detailed balance with unit sticking on optB88-vdW//rev-vdW-DF2 gives CH3OH adsorbed on the Hf/N-terminated HfN(100) surface (remark: the same calculation in rev-vdW-DF2 missed its lab check on binding energies) a log10 k_des (s⁻¹) at 200 °C of 6.5, a log10 k_des (s⁻¹) at 300 °C of 8.1 and a log10 k_des (s⁻¹) at 400 °C of 9.2.
rev-vdW-DF2 gives CH2CHCH2 adsorbate on Ni2Al3(10-11), Al-terminated a closest C(ads)–Al(surf) contact of 2.04 Å, a C-H bond length of the adsorbed species of 1.10 Å and a length of the C–C bond in the adsorbed state of 1.54 Å.
r2SCAN on HSE06 geometries predicts that substitutional Zr on the Ga site (ZrGa) in ZB GaAs (charge 0, spin 1/2, about D2 symmetry, nucleus: Zr with 4 As at 2.61 Å, part of the defect and with the most spin) (remark: hardly checked against measurements for such a metal; another electronic state than HSE06's; the orbital term is left out, and may be large; the isotropic part lacks core polarization; in a test radical the isotropic part was over 25% off the all-electron value) has a ⁹¹Zr anisotropic hyperfine coupling constant b (A∥ = a + 2b) of -2.77 MHz.
DD-r2SCAN gives substitutional As on the O site (AsO) in monoclinic ZrO2 (O site, CN = 3 (Zr), d_avg = 2.09 Å, M = 1 μB (q = +2), 0 μB (q = +1)) (remark: it has rearranged away from the named sites; one charge is never the lowest (negative U); other motions may carry the capture; the host also self-traps holes; such barriers missed their lab check, and real ones can be far lower) an Eb (Marcus), hole capture, q = +1 of 1.11 eV.
RPBE ΔSCF on r2SCAN+rVV10 geometries gives a surface Pd atom (bonded to 9 Pd, and to Ru of the adsorbate; 0.1 Å above the adsorbate-free surface's top heavy atom; one of 2 alike) beside intact adsorbed Ru(EtCp)2 on clean (111) surface of palladium (at a coverage of 0.95/nm²) (remark: its lab check passed, but had no case like this; partly dissociated, with a bond stretched by over 18%) a Pd 3d5/2 binding energy (referenced to the Fermi level, calibrated to one measured line) of 335.10 eV and a ΔBE(Pd 3d5/2) vs. the substrate peak of 0.01 eV.
HSE06 on r2SCAN geometries gives a Ga atom (bonded to 4 O; 3.68 Å from the defect) at an O vacancy (charge +2; the missing O was bonded to 2 Ga and 1 Zn; nearest metals Ga at 3.0 Å, Zn at 3.0 Å, Ga at 3.0 Å, Ga at 3.0 Å and Ga at 3.7 Å) in amorphous GaZnO_x (Ga/Zn = 1/1) (remark: such values missed their lab check; a learned potential made the glass; includes a lasting rearrangement of the glass) a nuclear quadrupole coupling constant C_Q of ⁷¹Ga of -16.9 MHz.
PBEsol ΔSCF on r2SCAN+rVV10 geometries predicts that a surface Ga atom (bonded to 3 O, and to F of the adsorbate; 0.1 Å below the adsorbate-free surface's top heavy atom; one of 3 alike) beside intact adsorbed MoF6 on bare β-Ga2O3(010) (coverage 0.73 per nm²) (remark: its lab check passed, but had no case like this; the surface is metastable, as it has a lower form; partly dissociated, with a bond stretched by over 18%; at best metastable, as a reacted form is lower; a bond of the surface opens) has a ΔBE(Ga 2p3/2) vs. the substrate peak of -0.07 eV.
rev-vdW-DF2 gives Al-terminated Al3Ti(110) with 10.7 N per nm² preadsorbed plus a further adsorbed N atom (periodic surface cell of 1.4 square nanometres) (remark: the surface itself rearranges) a q_Bader(ads) of -2.14 e, a change in surface work function after adsorption of 0.04 eV and a harmonic ν_max of the adsorbate of 605 cm^-1.
DD-RSH-CAM gives Ag at an interstitial site (Ag_{i}) in trigonal LiNbO3 (remark: a further charge may be stable; a lower state may be missing; this method missed its lab check) a most positive stable charge of 5 e.
rev-vdW-DF2 gives CH3OH* → CH2OH* + H* on Ru(10-15) at a DMBD precoverage of 1.2 nm⁻² (1.69 nm² cell, dmbd: 2,3-dimethylbutadiene) (remark: this method missed its lab check on clean surfaces' barriers; any barrier to entering the layer is left out) a transition-state energy referenced to the vapour-phase reactant of -0.59 eV.
r2SCAN predicts that Na on Ta's site in amorphous Ir45Ta55 (mean over sites) (remark: not checked against measurements; a learned potential made the glass; only 2 sites gave a value) has a formation energy of the substitutional atom, bulk Na and Ta references of 3.17 eV.
HSE06 predicts that the C-Zr pair (CSi–ZrSi) in alpha-quartz SiO2 (charge +1, spin 1/2, about C1 symmetry, nucleus: O with 1 C at 1.30 Å and 1 Si at 1.69 Å, 2.74 Å from the atom with the most spin) has a p-orbital spin population in the atom's PAW sphere of 0.009 electrons.